Computed values

With LDA (VWN), we obtain for I6 Li1 Rb2 Y1 (#225) (with the lattice vectors of Cs2LiYI6) a theoretical E_g of 2.90 eV.

Calculations on Hf1 Se6 Sn1 Zr1 (#149) (under biaxial strain of -1% in the (0001) plane) with r2SCAN+D3(BJ) yield an out-of-plane strain ε_⊥ for the (0001) orientation of 0.555 %.